Calculated properties

- AuInPd₄ (space group C2/m, No. 12), (100) face, 12.6 Å film: r2SCAN meta-GGA mean distance to the nearest neighbour 2.763 Å, distance between the film's outermost nuclei 11.10 Å, shortest distance between two atoms 2.732 Å
- RbLaTl2I6 (space group R3), Cd substituting for Tl (site 1 of 2), 1 in 6: HSE06 hybrid DFT theoretical widest gap near the Fermi level 1.616 eV, theoretical gap between filled and empty levels 0.782 eV, net spin moment of the cell 1 μB, largest spin moment on one atom 0.486 μB
- BiGa₂In₆ (space group C2/m, No. 12), (010) face, 4.7 Å film: HSE06 hybrid DFT (remark: doubtful: it includes the strain energy of another functional's geometry) surface energy 0.40 J/m2
- As₂Ni₃Sb₂ (space group P2₁/c, No. 14), (010) face, 6.4 Å film: BLYP (remark: doubtful: it includes the strain energy of another functional's geometry) surface energy 0.55 J/m2
- SrMnZrN3, (110) film, about 9 Å thick (on the ordered crystal's own axes), with Pb for the outermost Sr: PBEsol+DMFT theoretical band gap 0.00 eV
- Au₆In₃Sb₂ (space group P2₁/c, No. 14): PET-OMat-S (machine-learned potential) bulk modulus 67 GPa
- InLa₃O₃ (space group C2/m, No. 12), neutral interstitial C atom (Cᵢ), 28-atom cell: r2SCAN meta-GGA largest shift of a host atom 0.145 Å
- RhPd3 (space group I4/mmm), Pt substituting for Pd (site 1 of 2), 1 in 24: vdW-DF2 (remark: doubtful: it includes the strain energy of another functional's geometry) substitution energy 0.01 eV
- B₄Nb₃Ti (space group Pmm2, No. 25), S replacing B (S(B)) (site 4 of 4), 1 in 16: r2SCAN meta-GGA lattice constant a 3.164 Å, lattice constant b 3.292 Å, lattice constant c 8.712 Å, mean distance from the doped site to its 2 nearest neighbours 2.117 Å, change in volume per atom 1.268 %
- AgBi₈Cu₃Pt₄ (space group P3̄m1, No. 164): r2SCAN meta-GGA volume 22.9 Å³/atom
- Co₂MnTa (space group Fm3̄m, No. 225), (110) face, 4.2 Å film: HSE06 hybrid DFT (remark: doubtful: the result may owe much to the strain of another method's geometry) work function 4.59 eV
- CaCl₂SSr (space group P2/m, No. 10): r2SCAN+D3(BJ) bulk modulus 23 GPa
- Co₂ZnZr (space group P4/mmm, No. 123), neutral Zr on the Zn site (Zr(Zn)), 32-atom cell, from the pure elements: r2SCAN+rVV10 (remark: doubtful: it includes the strain energy of another functional's geometry) formation energy 0.25 eV
- ordered GaTe₀.₃₇₅Se₀.₆₂₅ (space group Cm, No. 8), isolated sheet, 1 layer: PET-OMAD-S+D3(BJ) (machine-learned potential) cleavage energy 0.49 J/m2
- S₂Te₃Y₆Zn (space group C2/m, No. 12), neutral interstitial Te (Teᵢ), 36-atom cell, from the pure elements: HSE06 hybrid DFT (remark: doubtful: it includes the strain energy of another functional's geometry) formation energy 1.15 eV
- ordered Hg₀.₂Zn₀.₈S₀.₄Te₀.₆ (space group R3m, No. 160), (112̄0) face, 8.3 Å film: r2SCAN+rVV10 electron affinity 3.74 eV
- ordered W₀.₂₅Mo₀.₇₅Se₁.₇₅Te₀.₂₅ (space group Pm, No. 6), neutral vacant Mo site (Va(Mo)) (next to 6 Se), 24-atom cell, from the pure elements: HSE06+D3(BJ) (remark: doubtful: it includes the strain energy of another functional's geometry) formation energy 5.85 eV
- AlMnPt₂, (110) slab, about 12 Å thick, with In for the outermost Al: GGA-PBEsol density of states within about 0.2 eV of the Fermi level 0.417 states/eV per atom, spin polarisation near the Fermi level -10.63 %, largest spin moment on one atom 4.130 μB
- C15 Cr₂Nb, In replacing Nb (In(Nb)), 1 in 8: GGA-PBEsol density of states within about 0.4 eV of the Fermi level 0.938 states/eV per atom
- BaPtSn₃ (space group I4mm, No. 107): rev-vdW-DF2 density of states within about 0.4 eV of the Fermi level 0.344 states/eV per atom
- MgIn3Sn2 (space group Cmmm): GGA-PBEsol density of states within about 0.2 eV of the Fermi level 0.434 states/eV per atom
- CaC6 (space group R-3m): PET-MAD-S 1.6 (machine-learned potential) volume 10.6 Å³/atom
- GeTi₅ (space group C2/m, No. 12), Ta replacing Ti (Ta(Ti)) (site 1 of 3), 1 in 30: r2SCAN meta-GGA substitution energy 0.54 eV
- Ga₂GeTe (space group I4̄2d, No. 122), (110) face, 8.4 Å film: r2SCAN+rVV10 (remark: doubtful: it includes the strain energy of another functional's geometry) surface energy 0.72 J/m2
- CdPb₂SeTe₂ (space group P3m1, No. 156), (112̄0) face, 10.9 Å film: r2SCAN meta-GGA ionization potential 5.04 eV
- CaLa3Pt8 (space group R3m), neutral La-on-Pt antisite (site 4 of 4), 48-atom cell: rev-vdW-DF2 density of states within about 0.4 eV of the Fermi level 0.508 states/eV per atom
- Ag₂MgS₄Sn (space group P4̄2m, No. 111), Se replacing S (Se(S)), 1 in 16: HSE06 hybrid DFT lattice constant a 5.678 Å, lattice constant c 6.021 Å, mean distance from the doped site to its 4 nearest neighbours 2.612 Å, change in volume per atom 0.831 %
- CrH₆K₃ (space group Fm3̄m, No. 225), (110) face, 11.9 Å film: r2SCAN+rVV10 (remark: doubtful: it includes the strain energy of another functional's geometry) surface energy 0.46 J/m2
- C₅Hf₂Ta₂V (space group Cm, No. 8): GGA-PBEsol theoretical band gap 0.00 eV
- La₆O₁₂Zr (space group R3̄, No. 148), neutral interstitial La (Laᵢ), 38-atom cell, from the pure elements: HSE06 hybrid DFT (remark: doubtful: it includes the strain energy of another functional's geometry) formation energy -10.18 eV
- Ba₂HfNbO₆ (space group I4/mmm, No. 139), Se replacing O (Se(O)), 1 in 18: HSE06 hybrid DFT density of states within about 0.4 eV of the Fermi level 0.211 states/eV per atom
- MoNb₁₄Rh (space group P4/mmm, No. 123), Zr replacing Nb (Zr(Nb)) (site 1 of 5), 1 in 28: PET-OMAD-S (machine-learned potential) substitution energy 0.37 eV